Computed values

harmonic transition-state theory on optB88-vdW//rev-vdW-DF2 predicts that breakdown of CH₃NH already adsorbed on Al-terminated θ-CuAl₂(001) into co-products CH₃* and NH* (remark: the same calculation in rev-vdW-DF2 missed its lab check on barriers) has a log10 of the forward rate constant in s⁻¹ (200 °C) of -3.6, a log10 of the forward rate constant in s⁻¹ (300 °C) of -0.5, a log10 of the forward rate constant in s⁻¹ (400 °C) of 1.7 and a log10 of the backward rate constant in s⁻¹ (300 °C, per site at unit coverages) of -11.1.
harmonic transition-state theory on rev-vdW-DF2 predicts that the reaction Pt(MeCp)(CH3)* → Pt(CH3)* + (MeCp)* on Si-terminated PtSi(011) (axes b < a < c) (remark: this method missed its lab check on barriers; the saddle has no imaginary mode on a rigid slab) has a log10 of the forward rate constant in s⁻¹ (200 °C) of 11.6, a log10 of the forward rate constant in s⁻¹ (300 °C) of 11.9, a log10 of the forward rate constant in s⁻¹ (400 °C) of 12.1 and a log10 of the backward rate constant in s⁻¹ (300 °C, per site at unit coverages) of 8.2.
harmonic transition-state theory on r2SCAN+rVV10//rev-vdW-DF2 predicts that CH₂NCCH* → CH₂NCC* + H* on Ni/Si-terminated NiSi(111) (remark: the same calculation in rev-vdW-DF2 missed its lab check on barriers; the surface itself rearranges; the barrier may be too low, as DFT didn't follow the whole path) has a log10 of the forward rate constant in s⁻¹ (200 °C) of -3.3, a log10 of the forward rate constant in s⁻¹ (300 °C) of -0.4, a log10 of the forward rate constant in s⁻¹ (400 °C) of 1.7, a log10 of the backward rate constant in s⁻¹ (300 °C, per site at unit coverages) of 1.6 and a log10 of the reaction probability per collision from the gas (300 °C) of 0.0.
harmonic transition-state theory on rev-vdW-DF2 predicts that the reaction CHOH* → HCO* + H* on Al/Ni-terminated NiAl(110) (remark: this method missed its lab check on barriers) has a log10 of the forward rate constant in s⁻¹ (200 °C) of 8.4, a log10 of the forward rate constant in s⁻¹ (300 °C) of 9.2, a log10 of the forward rate constant in s⁻¹ (400 °C) of 9.8 and a log10 of the backward rate constant in s⁻¹ (300 °C, per site at unit coverages) of 2.8.
harmonic transition-state theory on optB88-vdW//rev-vdW-DF2 gives the surface step AlH₂(N(CH₃)₃)* → AlH(N(CH₃)₃)* + H* on the Co(0001) surface (remark: the same calculation in rev-vdW-DF2 missed its lab check on barriers) a log10 of the forward rate constant in s⁻¹ (200 °C) of 13.0, a log10 of the forward rate constant in s⁻¹ (300 °C) of 13.1, a log10 of the forward rate constant in s⁻¹ (400 °C) of 13.1 and a log10 of the backward rate constant in s⁻¹ (300 °C, per site at unit coverages) of 12.2.
harmonic transition-state theory on optB88-vdW//rev-vdW-DF2 predicts that the reaction cyclo[CH(SiCl3)CHCHCHCH]* → cyclo[CH(SiCl2)CHCHCHCH]* + Cl* on Si-terminated hexagonal MoSi2(10-11) (remark: the same calculation in rev-vdW-DF2 missed its lab check on barriers; the barrier may be too low, as DFT didn't follow the whole path) has a log10 of the forward rate constant in s⁻¹ (200 °C) of -2.1, a log10 of the forward rate constant in s⁻¹ (300 °C) of 0.5, a log10 of the forward rate constant in s⁻¹ (400 °C) of 2.4, a log10 of the backward rate constant in s⁻¹ (300 °C, per site at unit coverages) of -6.9 and a log10 of the reaction probability per collision from the gas (300 °C) of -6.0.
harmonic transition-state theory on optB88-vdW//rev-vdW-DF2 gives the reaction Al(acac)(CH3)2* → Al(acac)(CH3)* + CH3* on Al/Co-terminated CoAl(110) (acac: acetylacetonate) (remark: the same calculation in rev-vdW-DF2 missed its lab check on barriers; the program warned about an electronic state) a log10 of the forward rate constant in s⁻¹ (200 °C) of 11.5, a log10 of the forward rate constant in s⁻¹ (300 °C) of 11.8, a log10 of the forward rate constant in s⁻¹ (400 °C) of 12.1, a log10 of the backward rate constant in s⁻¹ (300 °C, per site at unit coverages) of 7.2 and a log10 of the reaction probability per collision from the gas (300 °C) of 0.0.
harmonic transition-state theory on optB88-vdW//rev-vdW-DF2 predicts that CH₂C* → CHC* + H* on Hf/N-terminated HfN(100) (remark: the same calculation in rev-vdW-DF2 missed its lab check on barriers; the program warned about an electronic state) has a log10 of the forward rate constant in s⁻¹ (200 °C) of 11.0, a log10 of the forward rate constant in s⁻¹ (300 °C) of 11.5, a log10 of the forward rate constant in s⁻¹ (400 °C) of 11.7 and a log10 of the backward rate constant in s⁻¹ (300 °C, per site at unit coverages) of 6.5.
harmonic transition-state theory on optB88-vdW//rev-vdW-DF2 predicts that the reaction SiCl₃CH₃* → SiCl₂CH₃* + Cl* on Ru/Si-terminated CsCl-type RuSi(110) (remark: the same calculation in rev-vdW-DF2 missed its lab check on barriers; DFT didn't follow the whole path) has a log10 of the forward rate constant in s⁻¹ (200 °C) of 4.4, a log10 of the forward rate constant in s⁻¹ (300 °C) of 5.7, a log10 of the forward rate constant in s⁻¹ (400 °C) of 6.6, a log10 of the backward rate constant in s⁻¹ (300 °C, per site at unit coverages) of -0.7 and a log10 of the reaction probability per collision from the gas (300 °C) of -6.2.
harmonic transition-state theory on optB88-vdW//rev-vdW-DF2 predicts that the reaction NHNH* → NHN* + H* on Ru(0001) (remark: the same calculation in rev-vdW-DF2 missed its lab check on barriers) has a log10 of the forward rate constant in s⁻¹ (200 °C) of 3.7, a log10 of the forward rate constant in s⁻¹ (300 °C) of 5.4, a log10 of the forward rate constant in s⁻¹ (400 °C) of 6.6, a log10 of the backward rate constant in s⁻¹ (300 °C, per site at unit coverages) of 2.7 and a log10 of the reaction probability per collision from the gas (300 °C) of 0.0.
harmonic transition-state theory on optB88-vdW//rev-vdW-DF2 predicts that the reaction CHCHCCHCHC* → CCHCHCCHC* + H* on Ni(111) (remark: the same calculation in rev-vdW-DF2 missed its lab check on barriers) has a log10 of the forward rate constant in s⁻¹ (200 °C) of 7.9, a log10 of the forward rate constant in s⁻¹ (300 °C) of 9.0, a log10 of the forward rate constant in s⁻¹ (400 °C) of 9.7 and a log10 of the backward rate constant in s⁻¹ (300 °C, per site at unit coverages) of 7.9.
harmonic transition-state theory on optB88-vdW//rev-vdW-DF2 gives NbF₅* + SiI₃* → NbF₄* + SiFI₃* on NbSi₂(101̄2) (Si termination) (remark: the same calculation in rev-vdW-DF2 missed its lab check on barriers; further bonds break past the saddle) a log10 of the forward rate constant in s⁻¹ (200 °C, per site at unit coverages) of 6.8, a log10 of the forward rate constant in s⁻¹ (300 °C, per site at unit coverages) of 7.7, a log10 of the forward rate constant in s⁻¹ (400 °C, per site at unit coverages) of 8.3 and a log10 of the backward rate constant in s⁻¹ (300 °C, per site at unit coverages) of 8.6.
harmonic transition-state theory on rev-vdW-DF2 predicts that Mo((CH₃)₃CNH₂)(NH)* dissociation to Mo(NH)* + (CH₃)₃CNH₂* on β-Mo₂N(001) (Mo/N-terminated) (remark: this method missed its lab check on barriers; no saddle, and the path may rise further) has a log10 of the forward rate constant in s⁻¹ (200 °C) of 8.0, a log10 of the forward rate constant in s⁻¹ (300 °C) of 8.7 and a log10 of the forward rate constant in s⁻¹ (400 °C) of 9.2.
harmonic transition-state theory on r2SCAN+rVV10//rev-vdW-DF2 predicts that dissociation of adsorbed AlH₂I into AlHI* and H* on Al-terminated Al₃Ta(110) (remark: the same calculation in rev-vdW-DF2 missed its lab check on barriers) has a log10 of the forward rate constant in s⁻¹ (200 °C) of 5.6, a log10 of the forward rate constant in s⁻¹ (300 °C) of 7.0, a log10 of the forward rate constant in s⁻¹ (400 °C) of 8.1 and a log10 of the reaction probability per collision from the gas (300 °C) of 0.0.
harmonic transition-state theory on rev-vdW-DF2 predicts that the surface reaction Ti(NH₂)Cl_ads → TiCl_ads + NH₂_ads at the N/Ti-terminated (100) surface of TiN (remark: this method missed its lab check on barriers) has a log10 of the forward rate constant in s⁻¹ (200 °C) of -9.1, a log10 of the forward rate constant in s⁻¹ (300 °C) of -5.3, a log10 of the forward rate constant in s⁻¹ (400 °C) of -2.6 and a log10 of the backward rate constant in s⁻¹ (300 °C, per site at unit coverages) of 10.8.
harmonic transition-state theory on optB88-vdW//rev-vdW-DF2 predicts that CH₃CH₂OH(ads) → CH₂CH₂OH(ads) + H(ads) on Rh(111) at a Cl precoverage of 6.0 nm⁻² (1.01 nm² surface supercell) (remark: the same calculation in rev-vdW-DF2 missed its lab check on clean surfaces' barriers) has a log10 of the forward rate constant in s⁻¹ (200 °C) of 3.2, a log10 of the forward rate constant in s⁻¹ (300 °C) of 4.6, a log10 of the forward rate constant in s⁻¹ (400 °C) of 5.6 and a log10 of the backward rate constant in s⁻¹ (300 °C, per site at unit coverages) of 9.0.